Calculated properties

We ran HSE06+D3(BJ) on titanium tritelluride (#11) and found that its volume is 25 Å^3/atom.